DFT results

Crystal	Space group	Method	Volume [Å³/atom]
orthorhombic PtPdCl₈	Imm2	RPBE	25
tetragonal aluminium vanadate	P4̄2₁m	GGA-PBE	10